Calculated properties

Q: What does DFT (PBE) give for VW (010) in Cmmm, no. 65 (film 8.8 angstroms in thickness)?
A: The WF is 4.78 eV.

Task: estimate the DFT-LDA result for a B-on-C substitution (BC) (4-fold site) in a sheet of Pb3SiC2 (1/8 substitution) (remark: doubtful).
Answer: WF 4.96 eV

Q: What does DFT-LDA give for a nanosheet of VTeSe in P3m1, no. 156 (1-layer slab) (remark: doubtful)?
A: The WF is 5.27 eV.

Task: estimate the DFT-LDA result for rock-salt ScS (110) in Fm-3m, no. 225 (film 5.5 angstroms in thickness).
Answer: WF 3.23 eV

When NiSi (Pnma) is measured, the work function is 4.82 eV.
Q: What does RPBE give for the (001) surface of B20 NiSi in P213 (8.9 Å film)?
A: The WF is 4.52 eV.

Q: What does revPBE give for FeRh2Sb (100) in I4/mmm, no. 139 (film 8.1 angstroms in thickness)?
A: The WF is 4.32 eV.

Task: estimate the DFT (PBEsol) result for Nb2CN (100) in Imm2, no. 44 (film 7.6 angstroms in thickness).
Answer: WF 4.11 eV

Q: What does DFT (PBE) give for FeSeS (100) in Pmn2_1, no. 31 (film 8.6 angstroms in thickness) (remark: doubtful)?
A: The WF is 4.96 eV.